CaCoC (P21/c)
functional: r2SCAN
DOS at E_F: 0.14 per eV per atom

SrP15 (P-1)
functional: r2SCAN+rVV10
DOS at E_F: 0.30 per eV per atom

SrMgZn2In2 (P-3m1)
functional: r2SCAN
DOS at E_F: 0.32 per eV per atom

Fe2Pd6B (Fm-3m)
functional: r2SCAN
DOS at E_F: 0.29 per eV per atom

Zr2Cr3Ir (Cmcm)
functional: r2SCAN
DOS at E_F: 0.76 per eV per atom

YFe4Zn (F-43m)
functional: r2SCAN
DOS at E_F: 0.52 per eV per atom

SrCaAgSn (F-43m)
functional: r2SCAN
DOS at E_F: 0.55 per eV per atom

FeCo5 (P4/mmm)
functional: r2SCAN
DOS at E_F: 0.61 per eV per atom

LaAg2Al2 (P4/nmm)
functional: r2SCAN
DOS at E_F: 0.61 per eV per atom

SrPdInGa (R3m)
functional: r2SCAN
DOS at E_F: 0.54 per eV per atom

Hf2RhIr (Pmmn)
functional: r2SCAN
DOS at E_F: 0.66 per eV per atom

CrMnPt2 (Pmmm)
functional: r2SCAN
DOS at E_F: 0.53 per eV per atom

Ac2Al3Si (Pmm2)
functional: r2SCAN
DOS at E_F: 0.38 per eV per atom

CoNb3S6 (P6322)
functional: r2SCAN
DOS at E_F: 0.37 per eV per atom

LaIrIn2Bi (P4/mmm)
functional: r2SCAN+rVV10
DOS at E_F: 0.62 per eV per atom

Zr5TiGa3 (P63/mcm)
functional: r2SCAN
DOS at E_F: 0.73 per eV per atom

CuMnIn2Se4 (I-42m)
functional: r2SCAN+rVV10
DOS at E_F: 0.43 per eV per atom

LuPd2Si2 (I4/mmm)
functional: r2SCAN
DOS at E_F: 0.42 per eV per atom

Sc5Mo2C7 (Cmmm)
functional: r2SCAN
DOS at E_F: 0.20 per eV per atom

La2Ir2Ga3 (C2/m)
functional: r2SCAN
DOS at E_F: 0.55 per eV per atom

Ba3SrPt3 (R-3)
functional: r2SCAN
DOS at E_F: 0.45 per eV per atom

SrZrSb (P4/nmm)
functional: r2SCAN+rVV10
DOS at E_F: 0.33 per eV per atom

Zr4GaSnN2 (P-6m2)
functional: r2SCAN
DOS at E_F: 0.41 per eV per atom

BaAu6Ga (R-3m)
functional: r2SCAN
DOS at E_F: 0.23 per eV per atom